First-principles data

Q: What does rVV10 give for Ga₂Te₃Se₂ (space group C2/m) (remark: doubtful: the cell and its end members may not have kept one structure)?
A: The ΔH_mix relative to Ga₂Se₅ (C2/m) and Ga₂Te₅ (C2/m) is 1.819 meV/atom.